Computed values

* Ca11Si4O18S(101) surface (I4/mmm), CaS-terminated, with Ca beneath, from the bulk band edges: r²SCAN E_vac − E_CBM 0.6 eV
* Ca2Al2O5 (Fmmm), La on Ca's site, in the growth that favours it most: r²SCAN with HSE06 band edges defect formation energy E^f for a mid-gap Fermi level -0.34 eV
* Sr2Pd2In (C2/c), (11-1) surface, ending in In over Sr: r²SCAN mean of the two principal surface stresses (tension positive) 0.8 N/m
* ε-Ag3Sn, neutral point defect V_Ag, site 2a at 0.25 0.25 0.17, Ag-rich: r²SCAN defect formation energy without geometry optimisation 0.50 eV, change in total magnetization 0.0 μ_B
* trigonal YOF, point defect O_F: r²SCAN with HSE06 band edges ε(2+/+) − E_v 0.67 eV, E_c − ε(2+/+) 5.97 eV, ε(+/-) − E_v 1.47 eV, E_c − ε(+/-) 5.18 eV
* hexagonal GaN, Ge_Ga–Ge_Ga complex: r²SCAN lowest obtained energy ΔE_min at 4.5 Å defect spacing and charge +2, measured from the closest-pair configuration -0.20 eV
* thenardite-type Cd2SiO4(010) surface, terminated by 2 O, with Cd beneath: r²SCAN energy of occupied surface states above the valence band maximum 0.49 eV, mean of the two principal surface stresses (tension positive) 0.6 N/m
* PaZrSe4 (C2/m): r²SCAN+rVV10 energy of exfoliation 16.6 meV Å⁻², per-atom exfoliation energy 75 meV per atom, exfoliation energy for a more favorable stacking order 17.5 meV Å⁻², work function of the layer 4.83 eV, monolayer total magnetic moment 1 μB per formula unit
* rock salt PbPo(110) surface, PbPo-terminated, with PbPo beneath: r²SCAN+rVV10 mean of the two principal surface stresses (tension positive) 0.5 N/m
* NaGaBr4 (Pnma), (010) surface, ending in half a plane of Br over NaGaBr2: r²SCAN+rVV10 mean of the two principal surface stresses (tension positive) 0.0 N/m
* Fe2Co3Ge(01-12) surface (P-3m1), Fe2Co3Ge-terminated, with Fe2Co3Ge beneath: r²SCAN magnetization integrated within the sphere around each topmost Fe atom 3.16 μ_B, magnetization integrated within the sphere around each topmost Co atom 1.74 μ_B
* C2H8Cl2CuN4(100) surface (C2/c), H-terminated, with H, C, H, H and H beneath, from the bulk band edges: r²SCAN+rVV10 E_vac − E_CBM 4.0 eV
* Fe4Al3Ge(100) surface (P4/mmm), terminated by a half-occupied layer of Fe, with Al3Ge beneath: r²SCAN mean of the two principal surface stresses (tension positive) 1.2 N/m
* MnSbTe4 (C2/m): r²SCAN+rVV10 heat of formation -0.2 eV atom⁻¹
* Cu2CdSiSe4 (Pmn21), point defect Si_Cu, in the growth that favours it most: r²SCAN with HSE06 band edges (remark: further charges may be stable) defect formation energy E^f for a mid-gap Fermi level 2.54 eV
* Sr3InRhO6 (R-3c), point defect Ce_Sr: HSE06 (remark: further charges may be stable) ε(2+/+) − E_v 0.49 eV, E_c − ε(2+/+) 2.83 eV, ε(+/0) − E_v 2.79 eV, E_c − ε(+/0) 0.53 eV
* m-ZrO2, N_O–Y_Zr complex: HSE06 ε(4+/3+) − E_v 0.95 eV, E_c − ε(4+/3+) 4.26 eV, ε(3+/+) − E_v 1.69 eV, E_c − ε(3+/+) 3.51 eV, ε(+/2-) − E_v 2.12 eV, E_c − ε(+/2-) 3.09 eV
* Fe2TiO5(110) surface (Cmcm), terminated by 2 O, with O beneath, from the bulk band edges: r²SCAN+U E_vac − E_CBM 3.9 eV
* Sr3Si0.5Ge0.5O (Pnma), random alloy: HSE06 calculated E_gap 0.7 eV
* KNa2P3O9 (P-1), (001) surface, ending in O over 2 O, from the bulk band edges: r²SCAN E_vac − E_CBM 1.0 eV
* (ScxIn1−x)2Ge2O7 (x = 0.1) (C2/m), chemically disordered alloy: r²SCAN mixing enthalpy ΔH_mix 0.0 meV per atom, interaction parameter of mixing Ω_mix 0.002 eV per shared site, density 5.53 g/cm3, deviation from Vegard's law, (V − V_Vegard)/V_Vegard -0.2 %
* 4H-SiC, C_Si–F_i complex: r²SCAN (remark: C_Si–F_i can rearrange into a lower defect) binding energy of the complex (isolated defects minus complex) for C_Si^{×} + F_i′ ⇌ (C_Si–F_i)′ -0.18 eV
* LaSc0.25Rh0.75O3 (Pnma), random alloy: HSE06 calculated E_gap 2.4 eV
* rock salt DySe(111) surface, Dy-terminated, with Se beneath and, on the other side, Se-terminated, with Dy beneath: r²SCAN averaged surface energy E_surf 1.07 J m-2, directionally averaged mean tensile surface stress f 0.7 N/m
* GeO (Pca21), Cl on O's site, in the growth that favours it most: r²SCAN+rVV10 with HSE06 band edges (remark: further charges may be stable) defect formation energy E^f for a mid-gap Fermi level 1.93 eV
* chalcopyrite-ordered InGaAs2, point defect Si_Ga: HSE06 (remark: further charges may be stable) ε(+/0) − E_v 0.86 eV, E_c − ε(+/0) 0.00 eV
* WRu3 (Pm-3m), (111) surface, ending in WRu3 over WRu3: r²SCAN out-of-plane displacement of outer tungsten atoms (positive away from the slab centre) -0.15 Å, out-of-plane displacement of outer ruthenium atoms (positive away from the slab centre) -0.07 Å
* AgZn2AlTe4(101) surface (I-42m), terminated by a half-occupied layer of Ag, with Te beneath, from the bulk band edges: HSE06 E_vac − E_VBM 5.6 eV
* SrAl4O7 (C2/c), neutral point defect V_Sr, Sr-rich: r²SCAN defect formation energy without geometry optimisation 11.66 eV
* BaLa5Te8 (I-4), (100) surface, ending in Te over 2 La: r²SCAN+rVV10 electron work function 2.9 eV
* K2PbO2(001) surface (P-1), K-terminated, with Pb beneath, from the bulk band edges: r²SCAN E_vac − E_VBM 3.0 eV
* Sr4YIn5(100) surface (P4/mmm), Sr4Y-terminated, with 5 In beneath and, on the other side, terminated by 5 In, with Sr4Y beneath: r²SCAN averaged surface energy E_surf 0.88 J m-2, directionally averaged mean tensile surface stress f 0.3 N/m